With TM, we obtain for Zr3S2Se4 (P-3m1) (remark: doubtful: it includes the strain energy of another functional's geometry) a formation energy of -1.48 eV/atom.

Calculations on Mo<sub>2</sub>LaSi<sub>2</sub>N (I4/mmm) with HSE06 hybrid DFT yield a formation energy of -0.63 eV/atom.

Calculations on InRhTiMg (F-43m) with DFT-LDA yield a formation energy of -0.44 eV/atom.

With MS2, we obtain for AgGa3As2Se2 (P-4m2) (remark: doubtful: it includes the strain energy of another functional's geometry) a formation energy of -0.35 eV/atom.

Calculations on Ag<sub>8</sub>Mo (I4/mmm) with DFT (PBEsol) yield a formation energy of 0.31 eV/atom.

With r²SCAN+rVV10, we obtain for SrNiGe3 (I4mm) a formation energy of -0.49 eV/atom.

Calculations on Lu<sub>4</sub>Ca<sub>3</sub>O<sub>9</sub> (R32) with r²SCAN+D3(BJ)-ATM yield a formation energy of -3.56 eV/atom.

With HSE06 hybrid DFT, we obtain for RbCdIrBrCl5 (P1) a formation energy of -1.19 eV/atom.